Calculated properties

Compound  Space group  experimental value  Theory  Calculated energy band gap [eV]
ZrFeI  P-3m1  -  DFT-HSE06  0.00
GaCu2BSe4  I-4  -  DFT-HSE06  2.11
zinc nitride fluoride  I41/amd  Zn2NF (phase not stated): band gap 2.8 eV  DFT-r2SCAN  0.73
SnInCl3  Cmcm  -  DFT-HSE06  2.60
rock-salt AgCl  Fm-3m  band gap 3.2 eV (rock-salt, 300 K, indirect)  DD-r2SCANH with spin-orbit coupling  3.18
Tl2AgBS3  R3  -  r2SCAN+rVV10  2.17
TlNaRb2Te4  P-6m2  -  r2SCAN+rVV10  0.80
BeSbO2F  P21  -  DFT-HSE06  5.08
HgPt2I6  Pc  -  DFT-HSE06  2.09
SnCs2O2F2  I4/mmm  -  an optimally tuned hybrid with spin-orbit coupling  3.54
BiEuGeO6  P312  -  r2SCAN+rVV10  0.54
AuHgI3  Cc  -  DFT-HSE06  2.53